Calculated properties

Task: estimate the r²SCAN result for a single Cl atom inserted into amorphous Mo2C (averaged over cells) (remark: not checked against measurements; a site's energy may be too low, if the glass itself settled; a most stable site has a host atom moved to another place, and a lower one may have been missed; the glass itself settled at a site, which makes this unsure; a learned potential made the glass).
Answer: ZPE correction to the solution energy at the lowest-energy site, relative to gaseous Cl2 0.04 eV